Simulation summary

Formula & Symmetry & System & Theory & Remark & Result \\
\hline
orthorhombic palladium monosilicide & Pnma & freestanding [010]-oriented nanowire, 0.87 nm in diameter,, 14 atoms per repeat, as Pd7Si7, 300 K, current along the wire & RPBE on rescaled r2SCAN geometries & not checked against measurements & ballistic conductance Gb 3.55 G₀; ballistic conductance per unit cross-sectional area 0.447 ×10¹⁵ S/m²; Sharvin conductance per unit area relative to the bulk value 0.921; (σ/τ)/(σ/τ)_bulk at equal constant τ 0.504 \\
cubic AlSc & Pm-3m & freestanding [110]-oriented nanowire, 0.78 nm in diameter,, 12 atoms per repeat, as Al6Sc6, 300 K, current along the wire & PBEsol on rescaled r2SCAN geometries & not checked against measurements & ballistic conductance for a Fermi level shift of -0.2 eV 1.06 G₀; ballistic conductance for a Fermi level shift of -0.1 eV 1.62 G₀; ballistic conductance for a Fermi level shift of +0.1 eV 1.58 G₀; ballistic conductance for a Fermi level shift of +0.2 eV 1.70 G₀ \\
cubic osmium monosilicide & Pm-3m & freestanding [110]-oriented nanowire, 1.18 nm in diameter,, 36 atoms per repeat, as Os18Si18, 300 K, current along the wire & RPBE on rescaled r2SCAN geometries & not checked against measurements; functionals differ widely on its moments; its moments gain little, and may vanish with more k-points & ballistic conductance Gb 9.67 G₀; ballistic conductance per unit cross-sectional area 0.667 ×10¹⁵ S/m²; Sharvin conductance per unit area relative to the bulk value 1.39; (σ/τ)/(σ/τ)_bulk at equal constant τ 0.405; ratio of majority-spin to total ballistic conductance 50 % \\
cubic nickel & Fm-3m & freestanding [100]-oriented nanowire, 0.59 nm in diameter,, 9 atoms per repeat, 300 K, current along the wire & PBEsol & not checked against measurements; very sensitive to the Fermi level & ballistic conductance Gb 4.24 G₀; ballistic conductance per unit cross-sectional area 1.22 ×10¹⁵ S/m²; Sharvin conductance per unit area relative to the bulk value 0.628; (σ/τ)/(σ/τ)_bulk at equal constant τ 0.676; ratio of majority-spin to total ballistic conductance 47 % \\
tetragonal diplatinum silicide & I4/mmm & freestanding [100]-oriented nanowire, 0.77 nm in diameter,, 12 atoms per repeat, as Pt8Si4, 300 K, current along the wire & RPBE on rescaled r2SCAN geometries & not checked against measurements & ballistic conductance Gb 1.90 G₀; ballistic conductance per unit cross-sectional area 0.306 ×10¹⁵ S/m²; Sharvin conductance per unit area relative to the bulk value 0.625; (σ/τ)/(σ/τ)_bulk at equal constant τ 0.136 \\
cubic cobalt metal & Fm-3m & freestanding [110]-oriented nanowire, 0.99 nm in diameter,, 18 atoms per repeat, 300 K, current along the wire & PBEsol & not checked against measurements; a lower magnetic state may have been missed & ballistic conductance for a Fermi level shift of -0.2 eV 14.2 G₀; ballistic conductance for a Fermi level shift of -0.1 eV 13.5 G₀; ballistic conductance for a Fermi level shift of +0.1 eV 14.2 G₀; ballistic conductance for a Fermi level shift of +0.2 eV 13.9 G₀ \\
orthorhombic rhodium monosilicide & Pnma & freestanding [100]-oriented nanowire, 0.94 nm in diameter,, 28 atoms per repeat, as Rh14Si14, 300 K, current along the wire & PBEsol + non-self-consistent spin-orbit coupling on rescaled r2SCAN geometries & not checked against measurements; partly reconstructed from the ideal cut & ballistic conductance for a Fermi level shift of -0.2 eV 2.42 G₀; ballistic conductance for a Fermi level shift of -0.1 eV 1.32 G₀; ballistic conductance for a Fermi level shift of +0.1 eV 2.36 G₀; ballistic conductance for a Fermi level shift of +0.2 eV 1.67 G₀ \\
tetragonal ditantalum silicide & I4/mcm & freestanding [001]-oriented nanowire, 0.85 nm in diameter,, 18 atoms per repeat, as Ta12Si6, 300 K, current along the wire & PBEsol on rescaled r2SCAN geometries & not checked against measurements; functionals differ widely on its moments; very sensitive to the Fermi level & ballistic conductance for a Fermi level shift of -0.2 eV 2.74 G₀; ballistic conductance for a Fermi level shift of -0.1 eV 3.35 G₀; ballistic conductance for a Fermi level shift of +0.1 eV 2.42 G₀; ballistic conductance for a Fermi level shift of +0.2 eV 2.63 G₀ \\
cubic platinum dialuminide & Fm-3m & freestanding [110]-oriented nanowire, 0.76 nm in diameter,, 11 atoms per repeat, as Al7Pt4, 300 K, current along the wire & RPBE on rescaled r2SCAN geometries & not checked against measurements; very sensitive to the Fermi level; run without spin, though it may be magnetic & ballistic conductance for a Fermi level shift of -0.2 eV 1.81 G₀; ballistic conductance for a Fermi level shift of -0.1 eV 1.46 G₀; ballistic conductance for a Fermi level shift of +0.1 eV 4.67 G₀; ballistic conductance for a Fermi level shift of +0.2 eV 3.60 G₀ \\
tetragonal Al3Os2 & I4/mmm & freestanding [100]-oriented nanowire, 0.75 nm in diameter,, 10 atoms per repeat, as Al6Os4, 300 K, current along the wire & r2SCAN & not checked against measurements; magnetic here, unlike the bulk, perhaps spuriously; functionals differ widely on its moments; another spin state competes; another spin state is nearly tied, and may conduct very differently & ballistic conductance Gb 3.93 G₀; ballistic conductance per unit cross-sectional area 0.693 ×10¹⁵ S/m²; Sharvin conductance per unit area relative to the bulk value 1.30; (σ/τ)/(σ/τ)_bulk at equal constant τ 0.979; ratio of majority-spin to total ballistic conductance 51 % \\
cubic cobalt monosilicide & P213 & freestanding [110]-oriented nanowire, 1.35 nm in diameter,, 84 atoms per repeat, as Co42Si42, 300 K, current along the wire & PBEsol on rescaled r2SCAN geometries & not checked against measurements & ballistic conductance Gb 1.84 G₀; ballistic conductance per unit cross-sectional area 0.100 ×10¹⁵ S/m²; Sharvin conductance per unit area relative to the bulk value 1.31; (σ/τ)/(σ/τ)_bulk at equal constant τ 0.435; ratio of majority-spin to total ballistic conductance 47 % \\
tetragonal zirconium trialuminide & I4/mmm & freestanding [110]-oriented nanowire, 0.48 nm in diameter,, D023 structure, 6 atoms per repeat, as Al4Zr2, 300 K, current along the wire & r2SCAN & not checked against measurements; magnetic here, unlike the bulk, perhaps spuriously; a lower magnetic state may have been missed & ballistic conductance for a Fermi level shift of -0.2 eV 1.44 G₀; ballistic conductance for a Fermi level shift of -0.1 eV 1.02 G₀; ballistic conductance for a Fermi level shift of +0.1 eV 1.40 G₀; ballistic conductance for a Fermi level shift of +0.2 eV 1.77 G₀ \\
tetragonal titanium monoaluminide & P4/mmm & freestanding [100]-oriented nanowire, 1.01 nm in diameter,, indices of the four-atom cell, 20 atoms per repeat, as Al10Ti10, 300 K, current along the wire & r2SCAN & not checked against measurements; magnetic here, unlike the bulk, perhaps spuriously & ballistic conductance for a Fermi level shift of -0.2 eV 3.26 G₀; ballistic conductance for a Fermi level shift of -0.1 eV 2.68 G₀; ballistic conductance for a Fermi level shift of +0.1 eV 2.75 G₀; ballistic conductance for a Fermi level shift of +0.2 eV 3.47 G₀ \\
cubic triniobium aluminide & Pm-3n & freestanding [110]-oriented nanowire, 0.46 nm in diameter,, 7 atoms per repeat, as Al2Nb5, 300 K, current along the wire & r2SCAN & not checked against measurements; magnetic here, unlike the bulk, perhaps spuriously; gapped, so only thermal carriers conduct and the value is very unsure & ballistic conductance Gb 0.0151 G₀; ballistic conductance per unit cross-sectional area 0.0070 ×10¹⁵ S/m²; Sharvin conductance per unit area relative to the bulk value 0.0069; (σ/τ)/(σ/τ)_bulk at equal constant τ 0.0033 \\
tetragonal titanium trialuminide & I4/mmm & freestanding [001]-oriented nanowire, 0.75 nm in diameter,, D022 structure, 24 atoms per repeat, as Al18Ti6, 300 K, current along the wire & RPBE on rescaled r2SCAN geometries & not checked against measurements; partly reconstructed from the ideal cut; very sensitive to the Fermi level & ballistic conductance for a Fermi level shift of -0.2 eV 0.752 G₀; ballistic conductance for a Fermi level shift of -0.1 eV 0.625 G₀; ballistic conductance for a Fermi level shift of +0.1 eV 1.58 G₀; ballistic conductance for a Fermi level shift of +0.2 eV 1.15 G₀ \\
hexagonal tungsten monocarbide & P-6m2 & freestanding [2-1-10]-oriented nanowire, 1.86 nm in diameter,, 76 atoms per repeat, as W38C38, 300 K, current along the wire & r2SCAN & not checked against measurements; magnetic here, unlike the bulk, perhaps spuriously & ballistic conductance for a Fermi level shift of -0.2 eV 13.6 G₀; ballistic conductance for a Fermi level shift of -0.1 eV 16.0 G₀; ballistic conductance for a Fermi level shift of +0.1 eV 15.2 G₀; ballistic conductance for a Fermi level shift of +0.2 eV 13.8 G₀ \\
hexagonal rhenium & P63/mmc & freestanding [2-1-10]-oriented nanowire, 1.25 nm in diameter,, 23 atoms per repeat, 300 K, current along the wire & PBEsol + non-self-consistent spin-orbit coupling on rescaled r2SCAN geometries & not checked against measurements & ballistic conductance Gb 16.7 G₀; ballistic conductance per unit cross-sectional area 1.07 ×10¹⁵ S/m²; Sharvin conductance per unit area relative to the bulk value 1.10; (σ/τ)/(σ/τ)_bulk at equal constant τ 0.855 \\
hexagonal molybdenum monophosphide & P-6m2 & freestanding [0001]-oriented nanowire, 1.18 nm in diameter,, 24 atoms per repeat, as Mo12P12, 300 K, current along the wire & r2SCAN & not checked against measurements; magnetic here, unlike the bulk, perhaps spuriously; functionals differ widely on its moments; another spin state competes; another spin state is nearly tied, and may conduct very differently & ballistic conductance for a Fermi level shift of -0.2 eV 8.86 G₀; ballistic conductance for a Fermi level shift of -0.1 eV 7.29 G₀; ballistic conductance for a Fermi level shift of +0.1 eV 9.64 G₀; ballistic conductance for a Fermi level shift of +0.2 eV 8.29 G₀ \\
Al3Hf & I4/mmm & free-standing 0.63 nm diameter [001] nanowire, D022 structure, 16 atoms per repeat, as Al12Hf4, 300 K, current along the wire & RPBE on rescaled r2SCAN geometries & not checked against measurements; partly reconstructed from the ideal cut & ballistic conductance for a Fermi level shift of -0.2 eV 1.59 G₀; ballistic conductance for a Fermi level shift of -0.1 eV 1.02 G₀; ballistic conductance for a Fermi level shift of +0.1 eV 1.15 G₀; ballistic conductance for a Fermi level shift of +0.2 eV 1.27 G₀ \\
trigonal Al3Ni2 & P-3m1 & freestanding [2-1-10]-oriented nanowire, 0.85 nm in diameter,, 17 atoms per repeat, as Al10Ni7, 300 K, current along the wire & RPBE on rescaled r2SCAN geometries & not checked against measurements & ballistic conductance for a Fermi level shift of -0.2 eV 3.53 G₀; ballistic conductance for a Fermi level shift of -0.1 eV 3.31 G₀; ballistic conductance for a Fermi level shift of +0.1 eV 5.16 G₀; ballistic conductance for a Fermi level shift of +0.2 eV 4.85 G₀ \\
cubic cobalt disilicide & Fm-3m & freestanding [110]-oriented nanowire, 1.94 nm in diameter,, 89 atoms per repeat, as Co30Si59, 300 K, current along the wire & r2SCAN & not checked against measurements; its moments are unsure; another spin state competes & ballistic conductance Gb 23.3 G₀; ballistic conductance per unit cross-sectional area 0.610 ×10¹⁵ S/m²; Sharvin conductance per unit area relative to the bulk value 0.764; (σ/τ)/(σ/τ)_bulk at equal constant τ 0.391 \\
orthorhombic Ru2Si & Pnma & freestanding [100]-oriented nanowire, 0.61 nm in diameter,, 12 atoms per repeat, as Ru8Si4, 300 K, current along the wire & PBEsol on rescaled r2SCAN geometries & not checked against measurements; functionals differ widely on its moments; very sensitive to the Fermi level & ballistic conductance for a Fermi level shift of -0.2 eV 2.18 G₀; ballistic conductance for a Fermi level shift of -0.1 eV 2.69 G₀; ballistic conductance for a Fermi level shift of +0.1 eV 1.25 G₀; ballistic conductance for a Fermi level shift of +0.2 eV 1.77 G₀ \\
trigonal Al3Cu2 & P-3m1 & freestanding [10-10]-oriented nanowire, 0.62 nm in diameter,, 15 atoms per repeat, as Al9Cu6, 300 K, current along the wire & PBEsol on rescaled r2SCAN geometries & not checked against measurements; run without spin, though it may be magnetic & ballistic conductance for a Fermi level shift of -0.2 eV 2.85 G₀; ballistic conductance for a Fermi level shift of -0.1 eV 2.92 G₀; ballistic conductance for a Fermi level shift of +0.1 eV 2.23 G₀; ballistic conductance for a Fermi level shift of +0.2 eV 1.92 G₀ \\
tetragonal tungsten silicide & I4/mmm & freestanding [110]-oriented nanowire, 2 nm in diameter,, 106 atoms per repeat, as W36Si70, 300 K, current along the wire & PBEsol on rescaled r2SCAN geometries & not checked against measurements & ballistic conductance for a Fermi level shift of -0.2 eV 8.21 G₀; ballistic conductance for a Fermi level shift of -0.1 eV 8.11 G₀; ballistic conductance for a Fermi level shift of +0.1 eV 12.0 G₀; ballistic conductance for a Fermi level shift of +0.2 eV 11.7 G₀ \\